Calculated properties

At the HSE06+D3 level, Bi4 S3 Sb2 in P3̄m1 ((0001)-plane biaxial strain: +2.25%) shows an εzz (z normal to the (0001) plane) of -2.252 %.

According to HSE03, cubic titanium(IV) carbide ([001] axis strained uniaxially by +1.5%) (remark: without LO-TO splitting) has a highest-frequency Γ mode without LO–TO splitting of 535 cm-1.

At the WC level, AgAlSnS4 in I-4 shows a calculated smallest direct gap of 1.661 eV.

According to r2SCAN meta-GGA, Au1 Sb1 Sr2 in Fm3̄m has a mass density of 6.685 g/cm³, a mean NN distance of 3.416 Å, a length of lattice vector a of 7.888 Å and a Sb-site bond length averaged over the 6 nearest neighbours of 3.416 Å.